Calculated properties

cesium persulfate (No. 14) / DFT (r2SCAN) / rigidity modulus: 8.1 GPa / Young modulus: 21.0 GPa / ν: 0.30 / theoretical density: 3.45 g cm⁻³ / bulk modulus under hydrostatic loading: 16.0 GPa / A^U: 1.3 [expt.: density = 3.47 g/cm³ (monoclinic)]
Lu₄PdGa₁₂ (No. 229) / DFT (r2SCAN) / reflectance at a wavelength of 450 nm: 65 % / reflectance at a wavelength of 550 nm: 61 % / reflectance at a wavelength of 633 nm: 63 % / reflectance at a wavelength of 650 nm: 64 %
K3Tl2NpS6 (C2/m) / r2SCAN+rVV10 / g(E_F): 0.43 per eV per atom
Zr₆PtAs₂ (No. 189) / DFT (r2SCAN) / V_zz at the As nucleus: 0.07 ×10²¹ V/m² / asymmetry parameter η of the As EFG tensor: 0.00 / magnitude of the As quadrupole coupling constant: 0.536 MHz / highest zero-field quadrupole resonance frequency of the As nuclei: 0.268 MHz